{"compound": "α-cristobalite SiO2(101) with 4.9 single silanols per nm²", "system": "reaction O-Mn(EtCp)* + NH3 → O-Mn(NH2)* + EtCpH (co-reactant's ligand exchange; following O-H* + Mn(EtCp)2 → O-Mn(EtCp)* + EtCpH; the grafted Mn is bonded to one O and one OH of the surface), 1.63 nm² cell", "method": "transition-state theory on RPBE//r²SCAN+rVV10", "remark": "r2SCAN+rVV10 missed its lab check on barriers; a lower path may exist", "log10 of the rate constant of crossing the barrier in s⁻¹ (from the adsorbed state, 300 °C)": 4.2, "log10 of the rate constant of crossing the barrier in s⁻¹ (from the adsorbed state, 400 °C)": 5.4}
{"compound": "H-terminated Si0.5Ge0.5(100)-(2×1) with one H per dimer atom", "system": "etch step (*Si)Ge(OH)3 + H2O(g) + H2O(g) → *SiH + Ge(OH)4(g) + H2O(g) (H2O breaking the last Ge-Si back bond, with a second H2O as the proton's relay; once the site has reacted with 2 H2O), initial d(Ge-O) = 1.78, 1.79, 1.80 Å and d(Ge-Si) = 2.40 Å at the reacting Ge, 2.40 Å bond broken, cell area 1.22 nm²", "method": "transition-state theory on RPBE//r²SCAN+rVV10", "remark": "r2SCAN+rVV10 missed its lab check on barriers; one random arrangement of the alloy; the relay never takes the proton", "log10 of the rate constant of crossing the barrier in s⁻¹ (from the adsorbed state, 25 °C)": -23.0, "log10 of the rate constant of crossing the barrier in s⁻¹ (from the adsorbed state, 250 °C)": -7.9, "log10 of the rate constant of crossing the barrier in s⁻¹ (from the adsorbed state, 600 °C)": 0.1}
{"compound": "(0001) surface of β-Si3N4 covered with NH2 (6.0 nm⁻²) and NH (6.0 nm⁻²)", "system": "reaction Ta-N-H* + TiCl4 → Ta-N-TiCl3* + HCl (next cycle's ligand exchange; following N-H* + TaCl5 → N-TaCl4* + HCl and then N-TaCl4* + NH3 → N-TaCl3(NH2)* + HCl and then N-TaCl3(NH2)* + NH3 → N-TaCl2(NH2)2* + HCl and then N-TaCl2(NH2)2* + NH3 → N-TaCl(NH2)3* + HCl and then N-TaCl(NH2)3* + NH3 → N-Ta(NH2)4* + HCl; the grafted Ta is bonded to one NH of the surface), A_cell = 1.50 nm²", "method": "transition-state theory on rev-vdW-DF2//r²SCAN+rVV10", "remark": "r2SCAN+rVV10 missed its lab check on barriers; a higher saddle may lie on the way; the products lie above the transition state; the saddle covers only a later part of the step", "log10 of the rate constant of crossing the barrier in s⁻¹ (from the start of the path, 100 °C)": -0.1, "log10 of the rate constant of crossing the barrier in s⁻¹ (from the start of the path, 200 °C)": 2.8, "log10 of the rate constant of crossing the barrier in s⁻¹ (from the start of the path, 300 °C)": 4.8, "log10 of the rate constant of crossing the barrier in s⁻¹ (from the start of the path, 400 °C)": 6.2}
{"compound": "clean AlN(0001)-2×2 with Al adatoms", "system": "reaction B(C2H5)3(g) → B(C2H5)2* + C2H5* (dissociative adsorption; B(C2H5)2 goes to the Al adatom and C2H5 to the Al rest atom) at an adatom and the nearest rest atom (bare Al and bare Al), 1.00 nm² cell", "method": "transition-state theory on r²SCAN+rVV10", "remark": "this method missed its lab check on barriers", "log10 of the rate constant of crossing the barrier in s⁻¹ (from the adsorbed state, 1100 °C)": 10.9, "log10 of the rate constant of crossing the barrier in s⁻¹ (from the adsorbed state, 1350 °C)": 11.3, "log10 of the rate constant of crossing the barrier in s⁻¹ (from the adsorbed state, 1600 °C)": 11.6}
{"compound": "uncovered Ge(100)-p(2×2) with buckled surface dimers", "system": "reaction SiCl3* → SiCl2* + Cl* (further dissociation; following Si2Cl6 → SiCl3* + SiCl3*; the grafted Si is bonded to one Ge of the surface; SiCl3 = trichlorosilyl), in-plane supercell area 1.28 nm²", "method": "transition-state theory on rev-vdW-DF2//r²SCAN+rVV10", "remark": "not checked against measurements; the saddle may be that of another motion", "log10 of the rate constant of crossing the barrier in s⁻¹ (100 °C)": -0.3, "log10 of the rate constant of crossing the barrier in s⁻¹ (200 °C)": 2.6, "log10 of the rate constant of crossing the barrier in s⁻¹ (300 °C)": 4.5, "log10 of the rate constant of crossing the barrier in s⁻¹ (400 °C)": 5.8}
{"compound": "α-phase Al2O3(0001) surface after hydroxylation, with an areal density of bridging OH of 15.3 nm⁻²", "system": "reaction O-H* + O-SiH(NMe2)2* → (O)2SiH(NMe2)* + HNMe2 (later ligand exchange; following O-H* + SiH(NMe2)3 → O-SiH(NMe2)2* + HNMe2; the grafted Si is bonded to one O of the surface), in-plane supercell area 1.37 nm²", "method": "transition-state theory on rev-vdW-DF2//r²SCAN+rVV10", "remark": "r2SCAN+rVV10 missed its lab check on barriers; a higher saddle may lie on the way; a lower path may exist", "log10 of the rate constant of crossing the barrier in s⁻¹ (100 °C)": 3.4, "log10 of the rate constant of crossing the barrier in s⁻¹ (200 °C)": 5.3, "log10 of the rate constant of crossing the barrier in s⁻¹ (300 °C)": 6.5, "log10 of the rate constant of crossing the barrier in s⁻¹ (400 °C)": 7.3}
{"compound": "amorphous Ta2O5 with 4.7 OH per nm²", "system": "reaction O-H* + AlMe2(OiPr) → O-AlMe(OiPr)* + CH4 (first ligand exchange), 1.27 nm² cell", "method": "transition-state theory on rev-vdW-DF2//r²SCAN+rVV10", "remark": "r2SCAN+rVV10 missed its lab check on barriers; one patch of a glass that a learned potential made", "log10 of the rate constant of crossing the barrier in s⁻¹ (from the adsorbed state, 100 °C)": 5.3, "log10 of the rate constant of crossing the barrier in s⁻¹ (from the adsorbed state, 200 °C)": 6.6, "log10 of the rate constant of crossing the barrier in s⁻¹ (from the adsorbed state, 300 °C)": 7.5, "log10 of the rate constant of crossing the barrier in s⁻¹ (from the adsorbed state, 400 °C)": 8.1}
{"compound": "otherwise clean Si(001)-(2×1)", "system": "reaction SnCl3* → SnCl2* + Cl* (decomposition of an adsorbed fragment; the group's Cl moves to a surface Si atom that is three or more bonds from its site, and its Sn atom bonds to a surface Si atom that is three or more bonds from its site) at neighbouring atoms of two dimers in one row (Si-SnCl3 and Si-Cl), A_cell = 2.36 nm²", "method": "transition-state theory on RPBE//r²SCAN+rVV10", "remark": "r2SCAN+rVV10 missed its lab check on barriers; a state with two lone dangling bonds may have a lower, spin-polarized form; the surface rearranged as it relaxed", "log10 of the rate constant of crossing the barrier in s⁻¹ (400 °C)": 9.9, "log10 of the rate constant of crossing the barrier in s⁻¹ (600 °C)": 10.5, "log10 of the rate constant of crossing the barrier in s⁻¹ (800 °C)": 10.8, "log10 of the rate constant of crossing the barrier in s⁻¹ (1000 °C)": 11.1}